Calculated properties

GGA-PBE gives P substituting for S (site 1 of 3) in ordered MoS₁.₅Se₀.₅ in P-3m1 (site fraction 1/18) (remark: doubtful: it includes the strain energy of another functional's geometry) a substitution energy of 1.62 eV.
GGA-PBEsol gives Cd substituting for Na (site 2 of 3) in Na₂O₃Ta in C2/m (site fraction 1/12) a substitution energy of 3.47 eV.
GGA-PBEsol predicts that Br substituting for S in TiMoS2Se2 in P-6m2 (1 in 8) (remark: doubtful: it includes the strain energy of another functional's geometry) has a substitution energy of -0.48 eV.
GGA-PBEsol predicts that Sb substituting for Se (site 3 of 5) in TeSe5 in P1 (1 in 25) has a substitution energy of -0.08 eV.
r²SCAN predicts that Cl substituting for O (site 5 of 5) in Ag₂Nb₄O₁₁ in R3c (site fraction 1/22) has a substitution energy of 4.40 eV.
GGA-PBEsol predicts that Si substituting for Hf in m-HfO₂ (site fraction 1/8) has a substitution energy of 4.16 eV.
AM05 predicts that Al substituting for Si (site 2 of 2) in ordered Hf₀.₅Zr₀.₅SiO₄ in I-4m2 (site fraction 1/6) (remark: doubtful: it includes the strain energy of another functional's geometry) has a substitution energy of 2.82 eV.
GGA-PBEsol gives Sb substituting for As (site 2 of 2) in Ta4As3P in C2 (1 in 12) (remark: doubtful: it includes the strain energy of another functional's geometry) a substitution energy of 1.69 eV.
PET-OMat-S (machine-learned potential) gives Sb substituting for Te in HgTe in P3221 (under +2.25% of biaxial strain in the (0001) plane, 1 in 12) a substitution energy of 0.66 eV.
PET-OMat-S (machine-learned potential) predicts that Zn substituting for Al in 211 MAX phase AlCNb₂ (site fraction 1/8) has a substitution energy of 0.65 eV.
GGA-PBE gives Zn substituting for Al (next to 3 Rh) in Al₆CoRh in P-6m2 (site fraction 1/24) a substitution energy of 0.20 eV.
PET-OMAD-S+D3(BJ) (machine-learned potential) gives Se substituting for Te (next to 1 Cd and 3 Mg) in CdMgTe₃Zn in P6₃mc (site fraction 1/18) a substitution energy of -0.74 eV.
GGA-PBEsol predicts that C substituting for N (next to 6 Zr) in ordered Hf₀.₂₅Zr₀.₇₅N in Pm-3m (site fraction 1/16) has a substitution energy of 1.74 eV.
GGA-PBEsol gives Si substituting for Al in chalcopyrite Ga₀.₅Al₀.₅P (site fraction 1/8) a substitution energy of 1.50 eV.
r²SCAN predicts that Mo substituting for Cr in Z-phase CrNNb (site fraction 1/8) has a substitution energy of -0.16 eV.
PBE+D3(BJ) predicts that Cl substituting for S in WSSe in P-3m1 (1 in 8) has a substitution energy of 1.52 eV.
GGA-PBE gives Ga substituting for Al (site 7 of 8) in Al₁₂Hf₃Sc in P4mm (site fraction 1/24) a substitution energy of 0.04 eV.
GGA-PBEsol gives Al substituting for Si in CoSi₂ in I4/mmm (-1.2% biaxial strain in the (001) plane, 1/16 doping) (remark: doubtful: it includes the strain energy of another functional's geometry) a substitution energy of 0.40 eV.
PET-OMAD-S (machine-learned potential) predicts that In substituting for Cd (next to 6 Se) in Cd₃SSe₂ in P-3m1 (site fraction 1/12) has a substitution energy of -0.17 eV.
PET-OMat-S (machine-learned potential) predicts that Fe substituting for Ga (next to 1 As and 3 Sb) in AlAs₂Ga₂Sb in P3m1 (site fraction 1/8) has a substitution energy of 1.63 eV.
PBE+D3 gives In substituting for Al (site 1 of 4) in Al₇Cu in C2/m (site fraction 1/21) (remark: doubtful: it includes the strain energy of another functional's geometry) a substitution energy of 0.85 eV.
GGA-PBE gives N substituting for O (next to 1 Ta) in O₈ScTa₂Y in P2 (site fraction 1/16) a substitution energy of 5.30 eV.
GGA-PBEsol gives Al substituting for Be in Be₄NiSi in F-43m (site fraction 1/16) (remark: doubtful) a substitution energy of 1.57 eV.
PBE+D3(BJ) predicts that Pb substituting for Bi in La2BiO2 in I4/mmm (1 in 5) (remark: doubtful: it includes the strain energy of another functional's geometry) has a substitution energy of 0.83 eV.